DFT results

## tetragonal Cu₂MoTe₄ (I4̄, No. 82), neutral point defect Va_Te, pure-element reservoirs, 35-atom supercell
mBEEF results
remark: doubtful: it includes the strain energy of another functional's geometry
defect formation energy: 2.36 eV

## tetragonal MgMnSi (P4/nmm, No. 129), neutral point defect Va_Mg, pure-element reservoirs, 24-atom supercell
GGA-PBEsol results
defect formation energy: 2.11 eV